Crystal, System, Theory, Remark, Lattice thermal conductivity κL at room temperature for a boundary mean free path of 20 nm [W/(m·K)], Lattice thermal conductivity κL at room temperature for a boundary mean free path of 100 nm [W/(m·K)], Lattice thermal conductivity κL at room temperature for a boundary mean free path of 1000 nm [W/(m·K)]
3C-SiC, "selenium replacing carbon (Se_C), q = +1, S = 1/2, n_def = 1 × 10²⁰ cm⁻³, no scattering by free electrons or holes", r2SCAN + T-matrix and Boltzmann transport, this method missed its lab check on dopants that give free carriers; the defect's scattering is probably a little low; leaves out scattering by the defect's spin or reorientation; may not be converged in the phonon mesh; sensitive to a small gap between the defect's levels, 29.5, 63.0, 102